Computed values

Ta$_{2}$WMo$_{2}$Si$_{3}$ (space group C2/c, #15), V$_{Si}^{0}$ center (next to 4 Mo, 2 Si and 4 Ta), 32-atom simulation cell / r2SCAN / DOS within ~0.4 eV of E$_{F}$: 0.512 states/eV per atom
TiNb$_{2}$Al$_{9}$ (space group Fmmm, #69) / r2SCAN+rVV10 / DOS within ~0.4 eV of E$_{F}$: 0.270 states/eV per atom
BaRh$_{3}$Ge$_{2}$ (space group P6/mmm, #191), Sr$_{Ba}$ center, 1 out of 6 / optB86b-vdW / DOS within ~0.4 eV of E$_{F}$: 0.365 states/eV per atom
rock-salt ScSe (space group Fm-3m), La substituting for Sc, 1 in 16 / optB88-vdW / DOS within ~0.4 eV of E$_{F}$: 0.689 states/eV per atom
TiMoMn$_{4}$ (space group F$\bar{4}$3m, #216), Nb$_{Ti}$ center, 1 out of 4 / PBEsol / DOS within ~0.4 eV of E$_{F}$: 1.425 states/eV per atom
Ta$_{3}$TiRu$_{2}$Rh$_{2}$Co$_{4}$Al$_{4}$ (space group Fmm2, #42) / SCAN+rVV10 / DOS within ~0.4 eV of E$_{F}$: 0.322 states/eV per atom / spin polarization ratio near the Fermi energy: 97.38 % / largest single-site spin moment (m$_{max}$): 1.365 μB
ZnSn$_{2}$ (space group Fm$\bar{3}$m, #225), Li$_{Zn}$ center, 1 out of 8 / HSE06 (remark: doubtful) / DOS within ~0.4 eV of E$_{F}$: 0.287 states/eV per atom
ZrTiCSe (space group P-6m2), neutral Zr interstitial, 32-atom cell / PBEsol / DOS within ~0.4 eV of E$_{F}$: 0.419 states/eV per atom
La$_{2}$Pd$_{4}$AuSb$_{3}$ (space group P$\bar{4}$m2, #115) / HSE06 / DOS within ~0.4 eV of E$_{F}$: 0.322 states/eV per atom
AmO2 (space group Fm-3m) / mBEEF (remark: doubtful) / DOS within ~0.4 eV of E$_{F}$: 0.826 states/eV per atom / spin polarization ratio near the Fermi energy: 100 %
Ni$_{2}$Si (space group P$\bar{6}$2m, #189) / OFR2 / DOS within ~0.4 eV of E$_{F}$: 0.443 states/eV per atom
1T-ZrTe$_{2}$ (space group P$\bar{3}$m1, #164), Lu$_{Zr}$ center, 1 out of 9 / optB88-vdW / DOS within ~0.4 eV of E$_{F}$: 0.265 states/eV per atom